Calculated properties

[r2SCAN] SnGaSr (P63/mmc): total magnetic moment per atom = 0.00 μB per atom
[r²SCAN+D4] WSeS (P-3m1): E_form = -0.76 eV per atom
[r2SCAN] beta-PbO (Pbcm): electron density-of-states effective mass = 0.88 m_0, hole density-of-states effective mass = 7.72 m_0, averaged hole mass from the r2SCAN meta-GGA = 3.47 m_0, minimum energy separation to the next conduction band for states near the CBM = 0.00 eV, m*e along the lightest axis = 0.25 m_0, electron effective mass in the heaviest direction = 0.45 m_0
[PBEsol] LaZn3Ge (Cmcm): E_form = -0.49 eV per atom
[r2SCAN] Nb5SiB2 T2 phase(102) surface: WF = 4.01 eV
[r²SCAN+rVV10] Ta2TlS4 (P-6m2) (remark: with most of the surface rearranged): mean surface energy of the equilibrium morphology = 0.52 J m-2, area fraction of the dominant facet family in the Wulff shape = 56 %, flatness of the equilibrium crystal shape = 3.86, elongation of the Wulff shape = 1, Wulff shape sphericity Ψ = 0.71, 5 nm particle formation energy = -1.030 eV per atom
[r²SCAN+rVV10] Ge3As2P (C2/m): theoretical minimum vertical gap of the isolated monolayer minus its band gap = 0.08 eV, ionisation energy of a free-standing layer = 5.69 eV, work function difference ΔΦ between the two faces of a free-standing layer = 0.00 eV, theoretical Eg(monolayer) − Eg(bulk) = 1.24 eV, isolated-layer net areal moment density m/A = 0 μB per nm²
[r²SCAN+U] beta-BaV2P4O14 (remark: the magnetic order is undecided): total magnetic moment per atom = 0.19 μB per atom
[r2SCAN] TiS (P63/mmc), interstitial O: binding energy of a single interstitial O atom = 1.38 eV, relaxation volume of one O interstitial = 17.4 Å^3, change in total cell magnetisation on addition of one oxygen atom = 0.00 μB
[r2SCAN] SrGa2Te4 (Cccm): compression modulus = 26 GPa
[the study of adsorption in BEEF-vdW (on RPBE's structures)] Rh2ScSb(110) surface (Fm-3m), slab: large: BEEF-vdW error estimate for E_ads(O) = 0.37 eV
[r2SCAN] Al3ZnSr2 (Cm): volumetric mass density = 3.61 g cm⁻³, decomposition energy (negative if stable) = 13 meV per atom, atomisation energy per atom = 2.93 eV per atom, DOS at the Fermi level = 0.37 per eV per atom
[r2SCAN] lanthanum polyphosphate (C2221): compression modulus = 69 GPa
[r2SCAN] BaCu4As2 (R-3m), (11-26) surface: surface formation energy = 0.75 J m-2
[r2SCAN] CaB2C6(010) surface (Fmm2): non-dissociative H2 adsorption energy with the r2SCAN functional = -0.23 eV
[r²SCAN+rVV10] In2CaTe4 (R-3m), without spin polarization: E_form = -0.76 eV per atom
[PBEsol] A15 PtNb3 (Pm-3n): compression modulus = 224 GPa
[r2SCAN] Al2GaTe3 (C2/m): total magnetic moment per atom = 0.00 μB per atom
[PBEsol] Mo2Co3Si (P63/mmc), (11-20) surface, no spin: WF = 4.64 eV
[HSE06] Mg7Al22O40 (Cm): total magnetic moment per atom = 0.00 μB per atom
[r2SCAN] AlAg2BS4 (I-4): volumetric mass density = 4.25 g cm⁻³, decomposition energy (negative if stable) = 28 meV per atom, atomisation energy per atom = 4.03 eV per atom
[r2SCAN] Nb3HfN6 (P21/m): shear elastic modulus = 129 GPa, Young's modulus = 335 GPa
[r2SCAN] ZnZr3C (Pm-3m): atomic volume = 18.3 Å³ per atom
[r²SCAN+rVV10] NbHfB2 (Amm2): compression modulus = 237 GPa
[r2SCAN] OsRe(311) surface (Pmma): surface formation energy = 3.75 J m-2
[r²SCAN+U] CoMnO3 (R-3): compression modulus = 194 GPa
[HSE06] yavapaiite-type BaGeP2O8: theoretical direct gap Eg^dir = 6.65 eV
[HSE06 with spin-orbit coupling] Sn2CuAs3 (Cc): HSE06 energy separation between the Fermi level and the nearest Weyl or Dirac point = 0.04 eV, momentum-space separation Δk of the Weyl nodes nearest the Fermi energy from HSE06 = 0.015 Å⁻¹, smallest HSE06 gap on a spherical surface surrounding the Weyl or Dirac crossing closest to the Fermi energy = 0.002 eV, common logarithm of the number of conduction electrons per cubic centimetre at 300 K at the HSE06 level = 17.8
[r2SCAN] SrLa8Ir5 (C2/m), (30-2) surface: surface formation energy = 0.61 J m-2
[band alignment in G0W0 (on r²SCAN's bands)] MgZn3S4 (P-43m), (110) surface: quasiparticle ionisation energy (IE) from G_0W_0 = 7.53 eV, EA (G0W0, most stable surface) = 3.46 eV
[HSE06] RuTeSe (P213): theoretical direct gap Eg^dir = 1.36 eV
[r²SCAN+rVV10] magnesium dodecaboride (Fm-3m): shear elastic modulus = 178 GPa, Young's modulus = 416 GPa